SrTa2SO5 [Cm, No. 8]
functional: DFT-r2SCAN
remark: doubtful: the cell and its end members may not have kept one structure
enthalpy of mixing ΔH_mix from the P-31m end members SrTa2O6 and SrTa2S6: 8.853 meV per atom